Calculated properties

According to r²SCAN+rVV10, a Hf atom (in C8H25HfN4; bonded to 4 N, and to 2 O of the surface) of reacted Hf(NMe2)4 (turned into C8H25HfN4 (with H from the slab, on Hf and O)) on hydroxylated monoclinic HfO2(001), with 7.6 bridging OH per nm² (coverage 0.95 per nm²) (remark: other products may be lower) has a shortest bond length Hf-N of 2.07 Å, a longest bond length Hf-N of 2.35 Å, a shortest bond length Hf-O (to the surface) of 2.14 Å, a longest bond length Hf-O (to the surface) of 2.32 Å and a height above the adsorbate-free surface's top heavy atom of 1.8 Å.